Computed values

[MS0] Ca2Au2Zn (space group P4/mbm), (100) surface, 3.7 Å film: work function = 2.79 eV
[LDA] AlSi6CGe6 (space group P1, triclinic), close pair (remark: doubtful: it includes the strain energy of another functional's geometry): pair interaction energy (negative = attractive) = -0.177 eV
[r²SCAN+rVV10] NbWMo2Co12 (space group Imm2, orthorhombic), neutral cobalt monovacancy (V_Co) (site 2 of 6), 32-atom cell, from the pure elements (remark: doubtful: it includes the strain energy of another functional's geometry): E_f = 2.02 eV
[PBEsol] Mg12PdIn3 (space group P4/mmm, tetragonal), neutral palladium-on-indium antisite defect (Pd_In) (site 2 of 2), 32-atom cell, from the pure elements: E_f = -0.68 eV
[r2SCAN] Na2Cu2ZrS4 (space group C2/m, monoclinic), (010) face, 5.5 Å film: surface formation energy = 0.74 J/m2
[r2SCAN] Z phase (TaCrN), (101) face, 11.1 Å film: surface formation energy = 3.77 J/m2
[PBEsol] perovskite SrIrO3 (space group Pnma), (001) surface, 5.5 Å film: surface formation energy = 1.12 J/m2
[HSEsol] Fe2Ga3 (space group P-3m1, trigonal), (0001) face, 14.6 Å film: magnetic moment per atom = 1.07 Bohr magnetons per atom